## chalcopyrite copper aluminum sulfide (I4̄2d, #122), Bi-on-Cu substitution, 1 in 8
GGA-PBEsol results
substitution energy: 3.03 eV

## PtPdSi₄ (R3̄m, #166)
r²SCAN results
energy of formation: -0.28 eV/atom

## K2TaNbO6 (Imm2)
HSE results
density: 5.809 g/cm³
mean distance to the nearest neighbour: 2.083 Å
lattice constant a: 5.674 Å
lattice constant b: 7.935 Å
lattice constant c: 5.689 Å
mean distance from Nb to its 6 nearest neighbours: 2.001 Å

## InNiO3 (Pnma), (001) surface, 10.2 Å film
HSE results
ionization energy: 6.44 eV

## Cd3ZnSTe2Se (Pm)
BEEF-vdW results
transverse speed of sound in a polycrystal: 1.603 km/s
elastic Debye temperature: 170.5 K

## CsZnI₃ (C2/m, #12)
GGA-PBEsol results
remark: without LO-TO splitting
top optical phonon: 200 cm-1

## ScIn₂Al₃N₆ (Cm, #8), neutral Al-on-In antisite defect (site 2 of 2), 36-atom cell, from the pure elements
SevenNet-l3i5 (machine-learned potential) results
defect formation energy: -3.14 eV

## Ba3SrN2FBr (Pm)
HSE results
volume: 24.9 Å³/atom

## LaAu5 (P6/mmm), Ba substituting for La, 1 in 6
r²SCAN results
density of states within about 0.4 eV of the Fermi level: 0.489 states/eV per atom

## RbGaF₃ (P1̄, #2)
WC results
remark: doubtful: it includes the strain energy of another functional's geometry
energy of formation: -2.55 eV/atom

## lutetium orthotantalate (P2/c, #13), Rh-on-Lu substitution, 1 in 4
HSE results
computed widest gap near the Fermi level: 3.593 eV
computed gap between filled and empty levels: 3.593 eV

## body-centered cubic gold
GGA-PBEsol results
density of states within about 0.4 eV of the Fermi level: 0.275 states/eV per atom
elastic constant C11: 167.1 GPa
elastic constant C12: 176.9 GPa
elastic constant C44: 71.49 GPa

## wurtzite cadmium(II) selenide, Cr-on-Cd substitution, 1 in 18
PET-OMat-S (machine-learned potential) results
substitution energy: 1.28 eV

## Pt₄S₅Te₃ (Pm, #6), ultrathin sheet, 1 layer
r²SCAN+D3(BJ) results
computed smallest direct gap: 1.085 eV

## VNiP (P-62m), Ag substituting for Ni, 1 in 9
r²SCAN results
substitution energy: 3.16 eV

## Ga3B5N4As4 (Cm), neutral N vacancy (site 1 of 4), 32-atom cell
AM05 results
density of states within about 0.4 eV of the Fermi level: 0.111 states/eV per atom